Simulation summary

compound	symmetry	case	functional	remark	initial-state Zn 2p binding-energy shift from the perfect crystal (mean over 4 atoms 2.3 Å from the defect's centre) [eV]	initial-state S 2p binding-energy shift from the perfect crystal (mean over 12 atoms 3.8 Å from the defect's centre) [eV]
zinc-blende ZnS	F-43m	P on S's site, charge -1	r2SCAN	such values missed their lab check, which had only other elements	-0.73	-0.45